DFT results

According to rev-vdW-DF2, SiBr(CH3)2* → SiBrCH3* + CH3* on W(110) has a stretched C-Si bond length in the TS geometry (bond breaking) of 2.29 Å, an absolute value of the transition-state imaginary frequency, frozen slab of 153 cm-1, a net QTAIM charge on the adsorbate in the transition state of -0.55 e and a ZPE(TS) − ZPE(reactant state) of -0.01 eV.